Simulation summary

When tetragonal ordered PbSnSe0.5S0.5Te (P4/mmm) (2 + 2 superlattice) is calculated with PET-MAD-S 1.6 (machine-learned potential), the volume per atom is 31 Å^3/atom.